Calculated properties

NbIn₃S₆ (space group Imm2) (compare: mixture) was studied in BEEF-vdW against the same mixture relaxed again, where its BEEF-vdW energy relative to the mixture of competing phases equals 10 meV per atom.

Within BEEF-vdW against the same mixture relaxed again, Fe₂AsSe₃ (space group Pm) (compare: mixture) is found to have a BEEF-vdW energy relative to the mixture of competing phases of 30 meV per atom.

RuSnPd₂Te₆ (space group P2/m) (compare: mixture) was studied in BEEF-vdW against the same mixture relaxed again, where its BEEF-vdW energy relative to the mixture of competing phases equals 26 meV per atom.

Within BEEF-vdW against the same mixture relaxed again, Cu₅Zr₃ (space group C2/c) (compare: mixture) is found to have a BEEF-vdW energy relative to the mixture of competing phases of 23 meV per atom.